First-principles data

1. beta-TeI (C2/m), bismuth substitutional on tellurium (5-fold site), sublattice concentration 1/12: rVV10 net spin moment of the cell 1 μB, largest spin moment on one atom 0.241 μB
2. SiO2 (C2/c), Ir substituting for Si (site 2 of 2), 1 in 18: MS1 net spin moment of the cell 1 μB, largest spin moment on one atom 0.585 μB
3. RbSnCl2I (P-1), neutral chlorine vacancy, 30-atom supercell: DFT-PBEsol net spin moment of the cell 1 μB, largest spin moment on one atom 0.164 μB
4. Rb2O (R-3m), neutral hydrogen interstitial, 24-atom supercell: DFT-PBEsol (remark: doubtful: the moment doesn't fit the electron count, so bands are partly filled on this k-mesh) net spin moment of the cell 0.556 μB, largest spin moment on one atom 0.007 μB